- NaTbO2 (space group I41/amd, #141), -1% biaxial strain in the (001) plane: PBEsol+U net spin moment 1.50 μB/atom
- NaOsF6 (space group R-3m): PBEsol+SOC net spin moment 0.35 μB/atom
- ordered MnS0.75Se0.25 (space group Cm, #8): HSE (remark: not the ground state) net spin moment 2.50 μB/atom
- Ba2Mn3As2O2 (space group I-4m2): GGA-PBEsol net spin moment 0.47 μB/atom